Computed values

compound  system  theory  remark  result
an isolated pair of neutral Be and I atoms  lowest electronic state found, relative to the separate atoms  scalar-relativistic PBE0  not checked against measurements; the basis may hold a barely bound electron too tightly  potential energy of interaction with the atoms 0.3 Å apart 1739.4 eV
single gas-phase pair of neutral C and O atoms  lowest electronic state found, relative to the separate atoms  scalar-relativistic CCSD(T)  not checked against measurements  potential energy of interaction with the atoms 0.05 Å apart 9977.6 eV; potential energy of interaction with the atoms 0.07 Å apart 6395.5 eV; potential energy of interaction with the atoms 0.1 Å apart 3845.6 eV; potential energy of interaction with the atoms 0.125 Å apart 2714.6 eV; potential energy of interaction with the atoms 0.15 Å apart 1994.9 eV; potential energy of interaction with the atoms 0.2 Å apart 1168.8 eV
single gas-phase pair of neutral V and I atoms  lowest electronic state found, relative to the separate atoms  scalar-relativistic r2SCAN  not checked against measurements; r2SCAN's free V atom has a configuration that isn't the lowest in CCSD(T)  potential energy of interaction with the atoms 1 Å apart 176.7 eV; potential energy of interaction with the atoms 1.1 Å apart 116.6 eV; potential energy of interaction with the atoms 1.2 Å apart 77.10 eV; potential energy of interaction with the atoms 1.3 Å apart 51.47 eV; potential energy of interaction with the atoms 1.4 Å apart 34.46 eV; potential energy of interaction with the atoms 1.5 Å apart 22.59 eV
single gas-phase pair of neutral P and Tc atoms  lowest electronic state found, relative to the separate atoms  scalar-relativistic CCSD(T)  not checked against measurements  potential energy of interaction with the atoms 0.5 Å apart 1205.7 eV; potential energy of interaction with the atoms 0.6 Å apart 691.5 eV; potential energy of interaction with the atoms 0.7 Å apart 423.9 eV; potential energy of interaction with the atoms 0.8 Å apart 267.8 eV; potential energy of interaction with the atoms 0.9 Å apart 168.9 eV; potential energy of interaction with the atoms 1 Å apart 104.5 eV
an isolated pair of neutral Mo and Ag atoms  lowest electronic state found, relative to the separate atoms  scalar-relativistic r2SCAN  not checked against measurements  potential energy of interaction with the atoms 1.3 Å apart 55.06 eV; potential energy of interaction with the atoms 1.4 Å apart 36.39 eV; potential energy of interaction with the atoms 1.5 Å apart 23.88 eV; potential energy of interaction with the atoms 1.6 Å apart 15.45 eV; potential energy of interaction with the atoms 1.8 Å apart 6.063 eV; potential energy of interaction with the atoms 2 Å apart 1.768 eV
an isolated pair of neutral Mg and Pt atoms  lowest electronic state found, relative to the separate atoms  scalar-relativistic CCSD(T)  not checked against measurements; lacks spin-orbit coupling, which matters here; less sure, as one determinant describes the pair poorly  potential energy of interaction with the atoms 1.4 Å apart 17.72 eV; potential energy of interaction with the atoms 2.2 Å apart -1.973 eV
single gas-phase pair of neutral Cr and Rb atoms  lowest electronic state found, relative to the separate atoms  scalar-relativistic r2SCAN  not checked against measurements  potential energy of interaction with the atoms 0.6 Å apart 852.4 eV; potential energy of interaction with the atoms 0.7 Å apart 511.8 eV; potential energy of interaction with the atoms 0.8 Å apart 312.2 eV; potential energy of interaction with the atoms 0.9 Å apart 192.6 eV; potential energy of interaction with the atoms 1 Å apart 123.4 eV; potential energy of interaction with the atoms 1.1 Å apart 80.18 eV
single gas-phase pair of neutral Cu and Hg atoms  lowest electronic state found, relative to the separate atoms  scalar-relativistic Hartree-Fock  not checked against measurements  potential energy of interaction with the atoms 1.4 Å apart 33.91 eV; potential energy of interaction with the atoms 1.5 Å apart 22.13 eV; potential energy of interaction with the atoms 1.6 Å apart 14.48 eV; potential energy of interaction with the atoms 1.8 Å apart 6.256 eV; potential energy of interaction with the atoms 2 Å apart 2.745 eV; potential energy of interaction with the atoms 2.2 Å apart 1.259 eV
an isolated pair of neutral Cd and Au atoms  lowest electronic state found, relative to the separate atoms  scalar-relativistic LDA  not checked against measurements  potential energy of interaction with the atoms 0.4 Å apart 8332.4 eV; potential energy of interaction with the atoms 0.45 Å apart 5798.8 eV; potential energy of interaction with the atoms 0.5 Å apart 4166.1 eV; potential energy of interaction with the atoms 0.6 Å apart 2306.2 eV; potential energy of interaction with the atoms 0.7 Å apart 1326.1 eV; potential energy of interaction with the atoms 0.8 Å apart 781.7 eV
single gas-phase pair of neutral Na and Mn atoms  lowest electronic state found, relative to the separate atoms  scalar-relativistic MP2  not checked against measurements  potential energy of interaction with the atoms 2 Å apart 2.396 eV; potential energy of interaction with the atoms 2.2 Å apart 1.343 eV; potential energy of interaction with the atoms 2.4 Å apart 0.683 eV; potential energy of interaction with the atoms 2.6 Å apart 0.292 eV; potential energy of interaction with the atoms 2.8 Å apart 0.081 eV
single gas-phase pair of neutral Pd and Ag atoms  lowest electronic state found, relative to the separate atoms  scalar-relativistic Hartree-Fock  not checked against measurements  potential energy of interaction with the atoms 0.35 Å apart 8501.8 eV; potential energy of interaction with the atoms 0.4 Å apart 5834.1 eV; potential energy of interaction with the atoms 0.45 Å apart 4181.9 eV; potential energy of interaction with the atoms 0.5 Å apart 3098.9 eV; potential energy of interaction with the atoms 0.6 Å apart 1771.4 eV; potential energy of interaction with the atoms 0.7 Å apart 1013.0 eV
an isolated pair of neutral N and Bi atoms  lowest electronic state found, relative to the separate atoms  scalar-relativistic PBE0  not checked against measurements  potential energy of interaction with the atoms 0.2 Å apart 9174.3 eV; potential energy of interaction with the atoms 0.25 Å apart 5725.4 eV; potential energy of interaction with the atoms 0.3 Å apart 3729.4 eV; potential energy of interaction with the atoms 0.35 Å apart 2525.3 eV; potential energy of interaction with the atoms 0.4 Å apart 1777.4 eV; potential energy of interaction with the atoms 0.45 Å apart 1288.1 eV
single gas-phase pair of neutral N and S atoms  lowest electronic state found, relative to the separate atoms  scalar-relativistic Hartree-Fock  not checked against measurements  potential energy of interaction with the atoms 0.8 Å apart 70.37 eV; potential energy of interaction with the atoms 0.9 Å apart 38.03 eV; potential energy of interaction with the atoms 1 Å apart 19.11 eV; potential energy of interaction with the atoms 1.1 Å apart 8.464 eV; potential energy of interaction with the atoms 1.2 Å apart 2.773 eV; potential energy of interaction with the atoms 1.3 Å apart 0.008 eV
single gas-phase pair of neutral Ir and Pt atoms  lowest electronic state found, relative to the separate atoms  scalar-relativistic CCSD(T)  not checked against measurements; lacks spin-orbit coupling, which matters here  potential energy of interaction with the atoms 1.8 Å apart 2.897 eV
single gas-phase pair of neutral Rh and Bi atoms  lowest electronic state found, relative to the separate atoms  scalar-relativistic ωB97M-V  not checked against measurements  potential energy of interaction with the atoms 0.4 Å apart 8314.3 eV; potential energy of interaction with the atoms 0.45 Å apart 5814.8 eV; potential energy of interaction with the atoms 0.5 Å apart 4200.6 eV; potential energy of interaction with the atoms 0.6 Å apart 2351.4 eV; potential energy of interaction with the atoms 0.7 Å apart 1364.5 eV; potential energy of interaction with the atoms 0.8 Å apart 810.1 eV
single gas-phase pair of neutral In and Au atoms  lowest electronic state found, relative to the separate atoms  scalar-relativistic MP2  not checked against measurements  potential energy of interaction with the atoms 0.9 Å apart 500.4 eV; potential energy of interaction with the atoms 1 Å apart 318.6 eV; potential energy of interaction with the atoms 1.1 Å apart 205.8 eV; potential energy of interaction with the atoms 1.2 Å apart 134.1 eV; potential energy of interaction with the atoms 1.3 Å apart 87.68 eV; potential energy of interaction with the atoms 1.4 Å apart 56.24 eV
an isolated pair of neutral Cu and Re atoms  lowest electronic state found, relative to the separate atoms  scalar-relativistic PBE0  not checked against measurements; lacks spin-orbit coupling, which matters here  potential energy of interaction with the atoms 1.6 Å apart 8.867 eV; potential energy of interaction with the atoms 1.8 Å apart 2.676 eV; potential energy of interaction with the atoms 2 Å apart 0.054 eV; potential energy of interaction with the atoms 2.2 Å apart -0.948 eV
an isolated pair of neutral F and Hf atoms  lowest electronic state found, relative to the separate atoms  scalar-relativistic LDA  not checked against measurements; lacks spin-orbit coupling, which matters here  potential energy of interaction with the atoms 0.8 Å apart 156.8 eV; potential energy of interaction with the atoms 0.9 Å apart 90.11 eV; potential energy of interaction with the atoms 1 Å apart 51.86 eV; potential energy of interaction with the atoms 1.1 Å apart 28.35 eV; potential energy of interaction with the atoms 1.2 Å apart 13.59 eV; potential energy of interaction with the atoms 1.3 Å apart 4.247 eV
single gas-phase pair of neutral Nb and La atoms  lowest electronic state found, relative to the separate atoms  scalar-relativistic CCSD(T)  not checked against measurements  potential energy of interaction with the atoms 0.8 Å apart 638.7 eV; potential energy of interaction with the atoms 0.9 Å apart 406.1 eV; potential energy of interaction with the atoms 1 Å apart 264.8 eV; potential energy of interaction with the atoms 1.1 Å apart 171.9 eV; potential energy of interaction with the atoms 1.2 Å apart 112.7 eV; potential energy of interaction with the atoms 1.3 Å apart 73.21 eV
single gas-phase pair of neutral Br and Bi atoms  lowest electronic state found, relative to the separate atoms  scalar-relativistic ωB97M-V  not checked against measurements; lacks spin-orbit coupling, which matters here  potential energy of interaction with the atoms 1.1 Å apart 171.2 eV; potential energy of interaction with the atoms 1.2 Å apart 113.4 eV; potential energy of interaction with the atoms 1.3 Å apart 75.99 eV; potential energy of interaction with the atoms 1.4 Å apart 50.97 eV; potential energy of interaction with the atoms 1.5 Å apart 33.87 eV; potential energy of interaction with the atoms 1.6 Å apart 22.04 eV
single gas-phase pair of neutral K and Sn atoms  lowest electronic state found, relative to the separate atoms  scalar-relativistic CCSD(T)  not checked against measurements  potential energy of interaction with the atoms 0.7 Å apart 586.4 eV; potential energy of interaction with the atoms 0.8 Å apart 361.6 eV; potential energy of interaction with the atoms 0.9 Å apart 235.0 eV; potential energy of interaction with the atoms 1 Å apart 158.5 eV; potential energy of interaction with the atoms 1.1 Å apart 109.4 eV; potential energy of interaction with the atoms 1.2 Å apart 76.04 eV
an isolated pair of neutral Mg and Ru atoms  lowest electronic state found, relative to the separate atoms  scalar-relativistic Hartree-Fock  not checked against measurements  potential energy of interaction with the atoms 1.8 Å apart 4.594 eV; potential energy of interaction with the atoms 2 Å apart 2.215 eV; potential energy of interaction with the atoms 2.2 Å apart 0.983 eV; potential energy of interaction with the atoms 2.4 Å apart 0.384 eV
an isolated pair of neutral Mg and Pb atoms  lowest electronic state found, relative to the separate atoms  scalar-relativistic ωB97M-V  not checked against measurements  potential energy of interaction with the atoms 0.25 Å apart 9308.3 eV; potential energy of interaction with the atoms 0.3 Å apart 5987.9 eV; potential energy of interaction with the atoms 0.35 Å apart 4047.6 eV; potential energy of interaction with the atoms 0.4 Å apart 2836.1 eV; potential energy of interaction with the atoms 0.45 Å apart 2031.5 eV; potential energy of interaction with the atoms 0.5 Å apart 1480.2 eV
single gas-phase pair of neutral Fe and I atoms  lowest electronic state found, relative to the separate atoms  scalar-relativistic CCSD(T)  not checked against measurements  potential energy of interaction with the atoms 2 Å apart 0.396 eV